Calculated properties

[PBEsol on HSE06 geometries] m-HfO2(001) on a-SiO2, O vacancy (charge -1; spin moment 1 μB; 1.5 Å into the monoclinic HfO2 from the interface; nearest its centre are Hf at 1.9 Å, Hf at 2.1 Å and Hf at 2.3 Å) in a stack (remark: atoms' shifts narrowly missed their lab check; one small model of the interface): initial-state O 1s binding-energy shift caused by the defect (one atom 3.6 Å from the defect's centre, the higher in value of 2 sorts there) = -0.26 eV, initial-state Hf 4f binding-energy shift caused by the defect (one atom 3.9 Å from the defect's centre) = -0.22 eV
[DD-r²SCAN] diamond cubic Si (#227), substitutional Nb, net spin 0 μB at charge +1 and 1 μB at charge 0: transition level above valence band (+1/0) = 0.32 eV, transition level below conduction band (+1/0) = 0.82 eV [measured: Si (Fd-3m): defect level below the conduction band = 0.62 eV (for Nb, donor, Nb implanted, junction space-charge techniques)]
[HSE06 on r²SCAN+rVV10 geometries] rock salt Al0.75Sc0.25N with Zn on 2.08% of the cation sites and Si on 2.08% of the cation sites, stress-free, one quasi-random Al34Sc12SiZnN48 cell (remark: this method missed its lab check): calculated band gap (counting any defect levels) = 3.0 eV
[DD-PBE0 on HSE06 geometries] wurtzite AlN, P at the N position, charge +1, spin 1/2, about C3v symmetry, nucleus: Al with 3 N at 1.85 to 1.88 Å and 1 P at 2.22 Å, 2.22 Å from the atom with the most spin, mean of 3 alike (remark: the isotropic part lacks core polarization): isotropic ²⁷Al hyperfine coupling a = -12.2 MHz, axial ²⁷Al hyperfine coupling b (A∥ = a + 2b) = 1.56 MHz
[r²SCAN-D4/SMD//B3LYP-D4] aqueous cleavage of the Si-H bond of Si(BH3⁻)(SiH3)(OH)-H (a cluster model of silicon with boron) by F⁻, 3 further explicit waters, etchant at 1 mol/L, associative path (remark: this method missed its lab check; continuum solvation is poor at so high a charge): Gibbs energy of the reactant complex relative to the separated reactants (25 °C) = 19.7 kJ/mol, Gibbs energy of the first transition state relative to the separated reactants (Si-F forms, 25 °C) = 103.3 kJ/mol, Gibbs energy of the intermediate relative to the separated reactants (adduct, 25 °C) = 87.7 kJ/mol, Gibbs energy of the second transition state relative to the separated reactants (Si-H breaks and 2 H transfers, 25 °C) = 93.8 kJ/mol, Gibbs energy of the product complex relative to the separated reactants (25 °C) = -36.5 kJ/mol
[HSE06+D3(BJ)//r²SCAN+rVV10] a single Ir adatom on bare α-MoO3(010), unreacted with the surface (remark: the same calculation in r2SCAN+rVV10 missed its lab check; the program warned about an electronic state): binding energy against the free atom (positive if bound) = 3.88 eV
[r²SCAN+rVV10//rev-vdW-DF2] CH2CHCH* + O* -> CH2CHC* + OH* on Rh (111) (remark: not checked against measurements; the slab's lower magnetic state isn't used): reaction energy (each species adsorbed separately) = 0.00 eV
[scalar-relativistic PBE0] pair of neutral O and K atoms in vacuum, lowest electronic state found, classical scattering by the repulsive part of the potential, by centre-of-mass energy (remark: not checked against measurements): momentum-transfer cross section (at 100 eV) = 2.07 Å², momentum-transfer cross section (at 300 eV) = 1.22 Å², momentum-transfer cross section (at 1000 eV) = 0.546 Å², momentum-transfer cross section (at 3000 eV) = 0.216 Å²
[PBEsol on HSE06 geometries] monoclinic GaInO4Zn (#10), Zn antisite on the Ga site, Ga and Zn ordered in rows, charge +1, spin 1, about Cs symmetry, nucleus: O with 2 Ga at 1.91 to 2.15 Å and 2 Zn at 1.97 to 2.01 Å, 2.61 Å from the atom with the most spin, mean of 2 alike: isotropic ¹⁷O hyperfine coupling a = -2.27 MHz, axial ¹⁷O hyperfine coupling b (A∥ = a + 2b) = -4.74 MHz, net spin on the atom (in its Voronoi cell) = 0.057 electrons
[one-shot HSE06 on r²SCAN+rVV10 orbitals and geometries] vacuum-separated ZrO2 (100) slab containing 8 cation planes and constructed from the tetragonal structure (space group P42/nmc), indexed on a 3.6 × 3.6 × 5.2 Å cell, with 1 × (O replaced by 2 F) on each face per 37 Å² cell (remark: not checked against measurements; it may have no barrier to the lower form; only metastable; the k-mesh can miss a band edge): ionisation energy (mean of both faces) = 8.93 eV, electron affinity (mean of both faces) = 3.13 eV, calculated band gap (counting any surface states) = 5.8 eV
[optB88-vdW] RuCp2 adsorbed on bare C54-TiSi2(001), coverage 0.64 per nm², intact (remark: partly dissociated, with a bond stretched by over 18%; the thin slab distorts; the surface is metastable, as it has a lower form): shortest bond from adsorbate Ru to surface Ti = 2.84 Å
[DFT-r2SCAN] cubic FeTi (#221), r2SCAN structure: mean Fermi velocity = 6.07 ×10⁵ m/s